Zr3NbO (space group Pm-3m); r2SCAN meta-GGA; lattice parameter along the a axis: 4.487 Å